First-principles data

La$_{6}$Sb$_{2}$Se$_{3}$S (C2) / r2SCAN-L / calculated bandgap energy: 0.0 eV
Zn$_{3}$TeN$_{4}$ (I$\bar{4}$2m) / HISS / B$_{0}$: 163 GPa
ZrTa$_{3}$Si$_{4}$Te$_{4}$ (I4mm), -1.2% biaxial strain parallel to (001) / DFT (LDA) / DOS within ~0.4 eV of E$_{F}$: 0.392 states/eV per atom
Ga$_{5}$AlN$_{6}$ (Cmmm), +1% biaxial strain parallel to (001) / MACE-MPA-0 (machine-learned potential) / volume: 10 A^3/atom
YHfN (P$\bar{6}$m2) / rMS-RPBEl / DOS within ~0.2 eV of E$_{F}$: 0.405 states/eV per atom
Pt$_{2}$CdZn (Pmmm) / DFT-PBEsol (remark: without LO-TO splitting) / highest optical phonon frequency at Γ: 189 cm^-1
MgZr3N (Pm-3m) / MS2 / calculated bandgap energy: 0.0 eV
Ba$_{2}$BiInS$_{5}$ (Cmc2$_{1}$) / AM05 (remark: doubtful: it includes the strain energy of another functional's geometry) / formation energy: -1.4 eV/atom
Cs$_{4}$BiAsSb$_{4}$ (Fmm2) / r2SCAN-L / hole effective mass m$_{h}$* harmonically averaged over directions: 0.518 mₑ
PdPtBr$_{6}$ (R$\bar{3}$) / SG4 / formation energy: -0.3 eV/atom
AgCd$_{2}$AlTe$_{4}$ (I$\bar{4}$2m), +1.5% biaxial strain parallel to (001) / DFT-PBEsol / calculated bandgap energy: 0.8 eV
TaMoGe2Si2 (Amm2) / TM / DOS within ~0.2 eV of E$_{F}$: 0.276 states/eV per atom
VTa$_{4}$NbC$_{6}$ (P3m1) / optB86b-vdW / volume: 11 A^3/atom
BiCuO$_{4}$ (Cmmm), +1% biaxial strain parallel to (001) / HISS (remark: doubtful: it relaxed to a cell whose proportions differ from the given one's by over 8%) / minimum optical phonon frequency ω$_{min}$ at the Γ point (imaginary modes negative): -468.1 cm^-1
TiTaNb$_{2}$N$_{4}$ (P4mm) / DFT-r2SCAN / volume: 10 A^3/atom
zinc-blende InSb (F-43m), +1% uniaxial strain along [110] / DFT-HSE06 / energy difference ΔE with respect to the unstrained lattice: 1.002 meV per atom